Calculated properties

Compound  Symmetry  Functional  Result
trigonal Ba2Mg12Sn7  P-3  r2SCAN meta-GGA  elastic modulus c11 91.5 GPa; elastic modulus c12 24.4 GPa; elastic modulus c13 17.1 GPa; elastic modulus c33 88.8 GPa; elastic modulus c44 28.9 GPa; elastic modulus c14 -1.0 GPa
triclinic scandium(III) telluride (Sc2Te3)  P-1  r2SCAN+rVV10  elastic modulus c45 -0.3 GPa; elastic modulus c46 -2.0 GPa; elastic modulus c56 -0.1 GPa
cubic Sc4NiGa12  Im-3m  r2SCAN meta-GGA  elastic modulus c11 174 GPa; elastic modulus c12 53.9 GPa; elastic modulus c44 54.8 GPa
monoclinic rhodium silicide (RhSi)  P2_1/c  r2SCAN meta-GGA  elastic modulus c46 20.3 GPa